Computed values

| compound | system | method | result |
|---|---|---|---|
| gaseous TaCl4(OSiMe3)⁻ | doublet, anion of: tetrachloro(trimethylsiloxo)tantalum | ωB97X-D3(BJ) | max. Hirshfeld spin on any one Cl atom 0.06; Hirshfeld spin population on the trimethylsiloxo ligand 0.01 |
| gaseous WCl5(OiPr)⁻ | doublet, anion of: pentachloro(isopropoxo)tungsten | ωB97X-D3(BJ) | max. Hirshfeld spin on any one Cl atom 0.06; Hirshfeld spin population on the isopropoxide ligand -0.02 |